RPBE//rev-vdW-DF2 run on ZrCpCl3* + AlCl3* → ZrCpCl2* + AlCl4* on Al-terminated D0_23-ZrAl3(110) (remark: this method puts whole depositions too far uphill) finished: energy of reaction with all species adsorbed separately = -0.08 eV
r2SCAN+rVV10 run on amorphous InGaZnO4, reaction Zn-O + H2 → Zn-H + H-O of one molecule with one Zn-O bond, at one 2.06 Å bond picked as typical, with the attacked Zn bonded to 5 O, and the leaving O to 2 Zn and 2 In at angles of 84°, 115° and 138° to the bond (remark: this method missed its lab check on reaction energies; a learned potential made the glass; other bonds change too; the search is unsure in glasses with a metal; reducing the cations instead may be far more favourable) finished: energy change on reaction, starting from the free gas and the gas-free glass (negative when favoured) = 1.11 eV
rev-vdW-DF2 run on CH3CH* → CH3* + CH* on the Si/Ti-terminated C54-TiSi2(131) surface, indexed with a < b < c (remark: not checked against measurements) finished: energy of reaction with all species adsorbed separately = 0.15 eV
RPBE//rev-vdW-DF2 run on H2* splitting into 2 H* on Rh(111) precovered with 1.9 hfac per nm², 1.57 nm² cell, hfac: hexafluoroacetylacetonate (remark: not checked against measurements) finished: energy of reaction with all species adsorbed separately = -0.52 eV
optB88-vdW//rev-vdW-DF2 run on reaction cyclo[CCH2CH2CHCHCH2CH2CH]* → cyclo[CCH2CHCHCHCH2CH2CH]* + H* on Al/Cu-terminated θ-CuAl2(101) (remark: not checked against measurements) finished: energy of reaction with all species adsorbed separately = 0.09 eV
RPBE//rev-vdW-DF2 run on dissociation of adsorbed Si3H8 into SiH3SiHSiH3* and H* on Si-terminated MoSi2(112) (tetragonal phase) bearing 1.8 C6H6 per nm², 1.65 nm² cell (remark: not checked against measurements; an adsorbed state may be short-lived) finished: energy of reaction with all species adsorbed separately = -0.58 eV
r2SCAN+rVV10 run on glassy Zn2SiO4, reaction Si-O + NH3 → Si-NH2 + H-O of one molecule with one Si-O bond, mean over 3 typical bonds (remark: this method missed its lab check on reaction energies; a learned potential made the glass; the search is unsure in glasses with a metal; at some sites the attacked bond doesn't fully break) finished: energy change on reaction, starting from the free gas and the gas-free glass (negative when favoured) = 1.28 eV
RPBE//r2SCAN+rVV10 run on a-SiO2 surface, OH coverage 4.1 nm⁻², reaction O-H* + O-ZnCl* → (O)2Zn* + HCl (later ligand exchange; following O-H* + ZnCl2 → O-ZnCl* + HCl; the grafted Zn is bonded to one O and one OH of the surface), 1.45 nm² cell (remark: not checked against measurements; may be largely strain; one patch of a glass that a learned potential made) finished: ΔE_rxn (separated products) = 1.75 eV, reaction energy to the adsorbed products, before desorption = 1.58 eV, energy needed to release the adsorbed product into the gas phase = 0.18 eV
RPBE//rev-vdW-DF2 run on Ni(cyclo[C(CHCH3)CHCHCHCH])* → Ni* + cyclo[C(CHCH3)CHCHCHCH]* on Al-terminated Ni2Al3(10-11) (remark: this method puts whole depositions too far uphill) finished: energy of reaction with all species adsorbed separately = 0.71 eV
rev-vdW-DF2 on r2SCAN+rVV10 geometries run on non-crystalline SiOCN with 11 atom % H (represented by Si40O40N18C10H14), reaction Si-C + HBr → Si-Br + H-C of one molecule with one Si-C bond, at one 1.84 Å bond picked as typical, with the attacked Si bonded to 1 O and 3 C, and the leaving C to 2 H and 2 Si at angles of 105°, 109° and 114° to the bond (remark: the same calculation in r2SCAN+rVV10 missed its lab check on reaction energies; the glass is a bond-switching model) finished: energy change on reaction, starting from the free gas and the gas-free glass (negative when favoured) = 0.79 eV
RPBE//rev-vdW-DF2 run on HCOOH* → HCOO* + H* on Ru(0001) precovered with 1.3 dmbd nm⁻², 1.59 nm² cell, dmbd: 2,3-dimethylbutadiene (remark: not checked against measurements) finished: energy of reaction with all species adsorbed separately = -0.87 eV
rev-vdW-DF2//r2SCAN+rVV10 run on pristine InAs(110), etch step Cl2(g) → Cl (on 1 As) + Cl (on 1 In) (Cl2 breaking its Cl-Cl bond), 1.57 nm² cell (remark: not checked against measurements) finished: reaction energy ΔE_r (product relative to isolated reactants) = -2.69 eV
HSE06-D3(BJ)//r2SCAN+rVV10 run on otherwise adsorbate-free InN(10-10) surface, reaction C2H5* → H* + C2H4(g) (β-hydride elimination; the group's β H atom goes to a surface N atom that is three or more bonds from its site) at two bonded surface atoms (In-C2H5 and N-H), 1.61 nm² cell (remark: not checked against measurements; its electronic state is in doubt) finished: reaction energy to the adsorbed products, before desorption = 0.22 eV, energy needed to release the adsorbed product into the gas phase = 0.55 eV
RPBE//rev-vdW-DF2 run on formation of Al(CH3CH(CH2)CH3)F* and CH3CH(CH2)CH3* from Al(CH3CH(CH2)CH3)2F* on the NiAl(100) slab terminated by Al atoms (remark: this method puts whole depositions too far uphill) finished: energy of reaction with all species adsorbed separately = -0.69 eV
r2SCAN+rVV10//rev-vdW-DF2 run on surface reaction cyclo[C(O)CCCHCHCH](a) → CCCHCHCHCO(a) on the Ir(100) facet (remark: not checked against measurements) finished: energy of reaction with all species adsorbed separately = -0.91 eV
rev-vdW-DF2 on r2SCAN+rVV10 geometries run on glassy La2Si2O7, reaction La-O + CH3OH → La-OCH3 + H-O of one molecule with one La-O bond, at one 2.36 Å bond picked for a low transition state, with the attacked La bonded to 6 O, and the leaving O to 1 Si and 2 La at angles of 101° and 165° to the bond (remark: the same calculation in r2SCAN+rVV10 missed its lab check on reaction energies; a learned potential made the glass; other bonds change too; the search is unsure in glasses with a metal) finished: energy change on reaction, starting from the free gas and the gas-free glass (negative when favoured) = -0.50 eV
optB88-vdW//rev-vdW-DF2 run on reaction HfCp(NH)Cl2* → HfCp(NH)Cl* + Cl* on Hf/N-terminated HfN(100) (remark: this method puts whole depositions too far uphill) finished: energy of reaction with all species adsorbed separately = -0.19 eV
optB88-vdW//rev-vdW-DF2 run on the reaction CCO* → C2* + O* on Al/Cu-terminated η2-CuAl(001) (axes b < c < a) (remark: not checked against measurements) finished: energy of reaction with all species adsorbed separately = -0.48 eV
rev-vdW-DF2 run on reaction Ru(dmbd)(CO)2* → Ru(dmbd)(CO)* + CO* on Al/Ru-terminated RuAl(110), dmbd: 2,3-dimethylbutadiene (remark: this method puts whole depositions too far uphill) finished: energy of reaction with all species adsorbed separately = -0.31 eV
r2SCAN+rVV10//rev-vdW-DF2 run on reaction NiCl* + H* → Ni* + HCl* on Ni/Si-terminated NiSi(010) (axes b < a < c) (remark: this method puts whole depositions too far uphill) finished: energy of reaction with all species adsorbed separately = 1.63 eV
RPBE//rev-vdW-DF2 run on Al(CH3)I* → Al(CH3)* + I* on Cu(111) (remark: this method puts whole depositions too far uphill; a bond is so stretched that an adsorbate may be little more than its pieces) finished: energy of reaction with all species adsorbed separately = -0.06 eV
r2SCAN on r2SCAN+rVV10 geometries run on glassy Ta2O5, reaction Ta-O + HCl → Ta-Cl + H-O of one molecule with one Ta-O bond, mean over 3 typical bonds (remark: the same calculation in r2SCAN+rVV10 missed its lab check on reaction energies; a learned potential made the glass; the search is unsure in glasses with a metal; many such bonds gave no path; at some sites the attacked bond doesn't fully break) finished: energy change on reaction, starting from the free gas and the gas-free glass (negative when favoured) = 1.45 eV
r2SCAN+rVV10 run on H-terminated Si(110) (one H per surface Si atom), etch step (*Si)(*SiH)2SiF + F(g) → (*SiH)2SiF2 + *Si• (F• breaking the Si-Si back bond), 1.25 nm² cell (remark: not checked against measurements) finished: reaction energy ΔE_r (product relative to isolated reactants) = -3.67 eV
RPBE//rev-vdW-DF2 run on the reaction SiF3N(CH3)2* → SiF2N(CH3)2* + F* on Co/Si-terminated CoSi2(110) (remark: not checked against measurements) finished: energy of reaction with all species adsorbed separately = -0.32 eV